Simulation summary

When W4GaC2As (P-6m2, hexagonal) is calculated with HSE, the calculated band gap is 0.00 eV. We ran HSE on Cs4Pt2S2TeSe (Cm) (at 2 GPa) and found that its calculated band gap is 2.08 eV. We ran EV93 on Na3As-type trisodium antimonide (at 8 GPa) and found that its calculated band gap is 1.50 eV. As measured, Na3Sb (α, P63/mmc) at ambient pressure has a band gap of 1.1 eV. We ran HSE on PdPtF6 (R-3, rhombohedral) ([0001] axis strained uniaxially by -1%) (remark: doubtful: it relaxed to a cell whose proportions differ from the given one's by over 8%) and found that its calculated band gap is 0.00 eV. We ran DFT-LDA on ordered Cs0.75Rb0.25Br (Cmmm, orthorhombic) ([001] axis strained uniaxially by +3%) and found that its calculated band gap is 3.85 eV. We ran r²SCAN on Sc2SbS (P-6m2, hexagonal) and found that its calculated band gap is 0.00 eV. When PbLa2TiO6 (P21/c, monoclinic) is calculated with HSE, the calculated band gap is 3.02 eV. When Nb3AsN (Pm-3m, cubic) is calculated with GGA-PBEsol, the calculated band gap is 0.00 eV. When ordered Sc0.5Al0.5N (R-3m, rhombohedral) ([11-20] axis strained uniaxially by -2.4%) is calculated with r²SCANh, the calculated band gap is 1.81 eV. When Ca3Pd2 (Immm, orthorhombic) (using the Ca3Ag2 cell parameters) is calculated with HSE, the calculated band gap is 0.00 eV. When BeS (beryllium monosulfide) (P42/mnm, tetragonal) is calculated with HSE, the calculated band gap is 4.31 eV. Experimentally, BeS (F-43m) has a band gap of 5.5 eV. When ordered SnS1.5Se0.5 (P-1, triclinic) is calculated with PBEsol+D3, the calculated band gap is 0.76 eV.